Calculated properties

r²SCAN with HSE06 band edges run on NbSbO4 [Pna21], interstitial Nb, in the growth that favours it most (remark: further charges may be stable) finished: formation energy with Fermi level at valence band top (charge -1) = 8.53 eV
r²SCAN with HSE06 band edges run on hexagonal BaTiO3 [P63/mmc, #194], La_{Ba} defect, Wyckoff site 2b, x = 0, y = 0, z = 0.25, growth conditions minimizing the defect formation energy (remark: further charges may be stable; The perfect crystal gains by a distortion that a defect or a carrier set off in another calculation, so it is probably unstable at 0 K, and these numbers are for the undistorted form) finished: formation energy with Fermi level at valence band top (charge +1) = -2.85 eV, formation energy with Fermi level at valence band top (charge 0) = 0.46 eV
r²SCAN with HSE06 band edges run on Sr4CaO5 [I4/m], interstitial Ca, in the growth that favours it most (remark: further charges may be stable) finished: formation energy with Fermi level at valence band top (charge +1) = 2.05 eV
r²SCAN with HSE06 band edges run on BaGa4O7 [Pmn21], Ni on Ga's site, site 4b at 0.25 0.19 0.48, in the growth that favours it most finished: formation energy with Fermi level at valence band top (charge +3) = -0.01 eV
r²SCAN with HSE06 band edges run on Ba2CaC6O6N6 [R-3, #148], O_{N} defect, chemical potentials set by the host's decomposition products finished: formation energy with Fermi level at valence band top (charge +1) = -1.44 eV
r²SCAN with HSE06 band edges run on Ba5Ta4O15 [P-3m1, #164], substitutional vanadium impurity at the Ta site, growth environment most conducive to this defect, lattice site 2c (0, 0, 0.31) finished: formation energy with Fermi level at valence band top (charge 0) = 0.53 eV
r²SCAN+rVV10 with HSE06 band edges run on MgCdSe2 [R3m, #160], Cd_{i} defect, growth conditions most conducive to defect formation (remark: further charges may be stable) finished: formation energy with Fermi level at valence band top (charge +2) = -1.55 eV, formation energy with Fermi level at valence band top (charge +1) = 0.62 eV
r²SCAN with HSE06 band edges run on ZnSb2O4 [P42/mbc], Sb on Zn's site, in the growth that favours it most finished: formation energy with Fermi level at valence band top (charge +1) = -0.37 eV
r²SCAN with HSE06 band edges run on Ba3Ti2O7 [Fmm2, #42], C_{O} defect, 16e site at (0.24, 0.09, 0.27), most favorable growth conditions for the defect finished: formation energy with Fermi level at valence band top (charge +4) = -6.96 eV, formation energy with Fermi level at valence band top (charge +3) = -4.06 eV
r²SCAN with HSE06 band edges run on dolomite-type BaTi(BO3)2 [R-3, #148], La_{Ba} defect, growth conditions most conducive to defect formation (remark: further charges may be stable; The perfect crystal gains by a distortion that a defect or a carrier set off in another calculation, so it is probably unstable at 0 K, and these numbers are for the undistorted form) finished: formation energy with Fermi level at valence band top (charge +1) = -2.82 eV, formation energy with Fermi level at valence band top (charge 0) = 0.54 eV
r²SCAN with HSE06 band edges run on Zr3N4 [Pnma, #62], Nb_{Zr} defect, equilibrated with the material's decomposition phases, lattice site 4c (0.07, 0.25, 0.12) (remark: further charges may be stable) finished: formation energy with Fermi level at valence band top (charge +1) = -1.31 eV, formation energy with Fermi level at valence band top (charge 0) = 0.65 eV
r²SCAN with HSE06 band edges run on Ba3HfF10 [Cmcm, #63], Nb_{Hf} defect, growth conditions most conducive to defect formation finished: formation energy with Fermi level at valence band top (charge +1) = -5.26 eV, formation energy with Fermi level at valence band top (charge 0) = -0.06 eV, formation energy with Fermi level at valence band top (charge -1) = 7.44 eV